hybrid DFT (HSE06) run on alpha-aluminium oxide [R3̄c], arsenic dopant on an oxygen site (As_O), in the q = -1 charge state finished: distance from As to Al (the 2 nearest Al) = 2.12 Å, stretching force constant between As and Al (the 2 nearest Al) = 21.0 eV/Å², distance from As to Al (the 3rd to 4th nearest Al) = 2.20 Å, stretching force constant between As and Al (the 3rd to 4th nearest Al) = 15.0 eV/Å²
DFT (r2SCAN) run on zirconium monosilicide [Cmcm], carbon interstitial (Cᵢ) finished: relaxation volume (192-site supercell) = 7.1 Å³, distance from the defect atom to the nearest Si atom = 2.09 Å, Bader charge of the C defect atom = -2.12 e
hybrid DFT (HSE06) run on InGaZnO4 [P2/m], Ag on Ga's site, Ga and Zn ordered in rows, charge -1, spin 1/2, about Cs symmetry, nucleus: In with 6 O at 2.16 to 2.23 Å, 3.68 Å from the atom with the most spin finished: quadrupole coupling eQVzz/h of ¹¹⁵In = 190 MHz, field-gradient asymmetry η = 0.32, net spin on the atom (in its Voronoi cell) = 0.000 electrons, net s spin on the atom (in its PAW sphere) = -0.001 electrons
rev-vdW-DF2 on r2SCAN+rVV10 geometries run on amorphous Si₂N₂O network, one Ar atom (remark: not checked against measurements; a learned potential made the glass) finished: barrier to permeation (highest point of the easiest path through the glass, relative to the free gas, median over 5 cells) = 4.67 eV
r2SCAN+rVV10 run on calcium- and titanium-codoped wurtzite AlN, with 16.7% and 16.7% of cation sites occupied, respectively, (0001) film, in-plane biaxial strain +3%, a single quasi-random Al₃₂Ca₈Ti₈N₄₈ configuration (remark: not checked against measurements) finished: longitudinal sound speed along c at open circuit = 8.39 km/s
scalar-relativistic CCSD(T) run on pair of neutral N and Re atoms in vacuum, lowest state identified, atoms colliding head-on, vs. initial relative kinetic energy (remark: not checked against measurements) finished: distance of closest approach (at 300 eV) = 0.662 Å, distance of closest approach (at 1000 eV) = 0.4611 Å, distance of closest approach (at 3000 eV) = 0.3112 Å
ωB97M-V//ωB97X-D3(BJ) run on gas-phase dissociative ionization e⁻ + SiF(NMe2) → SiF⁺ + NMe2 + 2 e⁻ (remark: not checked against measurements) finished: thermochemical threshold energy at 0 K = 11.37 eV
rev-vdW-DF2 run on bare Co(0001) substrate, ordered monolayer of the phosphonic acid C11H25O4P (R-PO(OH)2 → RPO3H* + ½ H2, R = 11-hydroxyundecyl), 3.17 molecules/nm², 1 per cell (remark: this kind of calculation missed its lab check; such tilts were far too large) finished: tilt of the tails from the surface normal = 57 degrees